Computed values

SbAsS3 (Pnma), Pb substituting for Sb (Pb_Sb), 1/8 substitution by TASK (remark: doubtful: the cells may differ in a second way, such as a distortion that only some of them made, so their differences needn't come from the stated change) => computed largest spacing between adjacent energy levels near the Fermi level 1.917 eV, computed E_LUMO − E_HOMO 0.000 eV; vs experiment: SbAsS3 (amorphous): optical gap 1.87 eV (film, 298 K, indirect allowed Tauc fit, after 532 nm laser illumination, optical transmission)
Al3Ru2 (I4/mmm) by r2SCAN+D3(BJ)+SOC => DOS within ~0.4 eV of E_F 0.292 states/eV per atom
Pd3MoHf4 (P4/mmm), neutral Hf-on-Mo antisite (Hf_Mo), simulation box of 32 atoms by rev-vdW-DF2 => DOS within ~0.4 eV of E_F 0.870 states/eV per atom
Ca4Sb2N (I4/mmm) by HSE06 hybrid DFT (remark: doubtful: it includes the strain energy of another functional's geometry) => ΔE_f -1.0 eV/atom
BaNi2Si (P63/mmc) by DFT (PBEsol) => DOS within ~0.2 eV of E_F 0.759 states/eV per atom, Voigt–Reuss–Hill shear modulus 29.80 GPa, Hill-averaged Young's modulus 79.55 GPa, elastic stiffness constant C11 170.6 GPa, elastic stiffness constant C12 65.98 GPa, elastic stiffness constant C13 36.83 GPa
NiBaGe, (001) thin film, approximately 8 Å thick, indexed in the unit cell of the ordered structure by TASK => DOS within ~0.2 eV of E_F 0.562 states/eV per atom
YGa3 (Pm-3m) by r2SCAN meta-GGA => unit cell dimension a 4.246 angstrom
silicon monotelluride (SiTe) (C2), 2D sheet, 3-layer by HSE06+D3 => mean nearest-neighbour (NN) spacing 2.450 angstrom, thickness d from the bottommost to the topmost atom 18.05 angstrom, mean spacing of neighbouring layers 7.059 angstrom
Pd2NiTe6 (P-31m) by DFT (PBEsol) => average volume per atom 23 Å³/atom
ordered W0.625Mo0.375 (Pmm2), neutral W-on-Mo antisite (W_Mo) (next to 4 Mo and 4 W), 32-atom supercell, W-rich conditions by r2SCAN+SOC (remark: doubtful: it includes the strain energy of another functional's geometry) => formation enthalpy 0.0 eV
Au3Pt (Pmm2), neutral interstitial C (C_i), simulation box of 32 atoms by vdW-DF-C09 => DOS within ~0.4 eV of E_F 0.399 states/eV per atom
gamma-TeO2 (P212121), Co substituting for Te, 1 in 8 by r2SCAN+rVV10 => net spin magnetic moment per cell 5 μ_B, maximum local spin moment 3.091 μ_B